First-principles data

1. hydrogen-terminated (001) surface of GaP with 2×2 periodicity, reaction Si2H6(g) + H* → SiH3* + SiH4(g) (exchange with a surface group; the molecule's Si atom bonds to the surface group's H atom, and the rest of the molecule stays on the surface) at a surface P atom, one H on each dimer, 1.18 nm² cell: HSE06-D3(BJ)//r2SCAN+rVV10 (remark: its k-points omit Γ, so the gap may be too wide) lowest unoccupied orbital energy of the slab on the vacuum scale after the step, once any gaseous product has left -2.78 eV
2. the gas-phase insertion SiH(CH3)3 + SiHCl → CH3SiH(CH3)SiHClCH3: ωB97X-D3(BJ) q_Hirshfeld(Si) at the reaction site in the product 0.25 e
3. amorphous In-Ga-Zn-O (In:Ga:Zn = 1:1:4), O atom (neighbours Zn at 1.88 Å (which has 4 O), Zn at 1.92 Å (4 O), In at 2.27 Å (6 O), Zn at 2.47 Å (4 O); 2.57 Å from the defect) at an O vacancy with one H 2.9 Å away (charge -1; as H on metal; the missing O was bonded to 4 Zn; the metals nearest to the vacant site are Zn at 1.1 Å, Zn at 1.6 Å, Zn at 2.2 Å, Zn at 3.2 Å and Zn at 3.3 Å): HSE06 on r2SCAN geometries (remark: such values missed their lab check; a learned potential made the glass; metals trap two of the electrons, and in HSE06 such forms are almost never as stable as charge +1; includes a lasting rearrangement of the glass) nuclear quadrupole coupling constant C_Q of ¹⁷O -1.09 MHz, EFG tensor asymmetry 0.47
4. silicon dangling bond bonded to three N with Sb substituted for the silicon atom, near the interface of Si₃N₄ on the polar faces of GaN, 1.0 Å into the amorphous Si3N4 from interface 2, the N face, (000-1), of GaN against Si3N4: HSE (remark: one site in one model; one charge is only metastable; the glass itself may hold the carrier; this method missed its lab check) thermodynamic charge transition level ε(0/-2) referenced to the GaN valence band maximum 4.14 eV, thermodynamic charge transition level ε(-1/-2) referenced to the GaN valence band maximum 4.05 eV